Computed values

ZnZrF6 (space group P-31c) by SevenNet-0 (machine-learned potential) -> enthalpy of formation -3.1 eV atom⁻¹
tetragonal Ti6CoAg (space group I4/mmm) by r2SCAN meta-GGA (remark: doubtful: it includes the strain energy of another functional's geometry) -> enthalpy of formation 0.0 eV atom⁻¹
rhombohedral LuScP2 (space group R-3m) by GGA-PBEsol -> enthalpy of formation -1.6 eV atom⁻¹
monoclinic germanium ditelluride (space group P21/c) by rev-vdW-DF2 -> enthalpy of formation 0.0 eV atom⁻¹
Hf2ZrSiSe8 (space group P-42m) by r2SCAN meta-GGA -> enthalpy of formation -1.0 eV atom⁻¹
LaYSiN2O2 (space group P3m1) by RPA@r²SCAN -> enthalpy of formation -2.1 eV atom⁻¹
rhombohedral CdRhCl6 (space group R-3) by GGA-PBEsol -> enthalpy of formation -0.7 eV atom⁻¹
tetragonal VCoGe (space group I4mm) by HSE06 hybrid DFT -> enthalpy of formation 0.0 eV atom⁻¹
TiSSe (space group C2), C2 order by GGA-PBEsol -> enthalpy of formation -0.9 eV atom⁻¹
cubic CaSiS3 (space group Pm-3m) by GGA-PBEsol -> enthalpy of formation -0.9 eV atom⁻¹
LaZr2Ir2 (space group I4/mmm) by PET-OMat-S (machine-learned potential) -> enthalpy of formation -0.8 eV atom⁻¹
Sr2AuPd3Ga4 (space group P-4m2) by GGA-PBEsol -> enthalpy of formation -0.7 eV atom⁻¹